Simulation summary

the reaction MoH2Cp2* → MoH2(cyclo[CCHCHCHCH])(Cp)* + H* on Si-terminated tetragonal MoSi2(112) precovered with 4.8 I per nm² (supercell area of 1.65 nm²) was studied in r2SCAN+rVV10//rev-vdW-DF2 (remark: the same calculation in rev-vdW-DF2 missed its lab check on clean surfaces' barriers; the surface itself rearranges; the layer rearranges into a higher form than its reference, and a lower one may exist), where its activation energy (Ea) relative to the adsorbed reactant state equals 0.95 eV and its transition-state destabilisation relative to the clean surface, both energies referenced to the gas (positive = less stable) equals 0.02 eV.